Crystal	System	Method	Remark	Result
SiO$_2$/Si$_3$N$_4$	Si atom (bonded to 3 N at 1.76 to 2.03 Å; 3.7 Å from the defect's centre; 5.4 Å into the amorphous Si3N4 from the other interface) at an N vacancy (charge -3; 5.8 Å into the amorphous Si3N4 from the interface) in a stack	HSE06 ΔSCF	atoms' shifts narrowly missed their lab check; one small model of the interface; atoms move off their sites; a lower structure may be missing; the frozen core made Si's shifts 12% too large in test molecules	core-level Si 2p binding-energy shift (relative to the mean line inside the amorphous Si3N4 without the defect) -2.89 eV
SiO$_2$/strained-Si$_{0.75}$Ge$_{0.25}$(110) (in-plane lattice constant of Si)	Si atom (bonded to 4 Si at 2.35 to 2.42 Å; 1.3 Å from the defect's centre; 0.5 Å into the Si0.75Ge0.25 from the interface) at an O vacancy (charge 0; 0.6 Å into the amorphous SiO2 from the interface) in a stack	r²SCAN ΔSCF on HSE06 geometries	atoms' shifts narrowly missed their lab check; one small model of the interface; the frozen core made Si's shifts 12% too large in test molecules	core-level Si 2p binding-energy shift (relative to the mean line inside the Si0.75Ge0.25 without the defect) 0.02 eV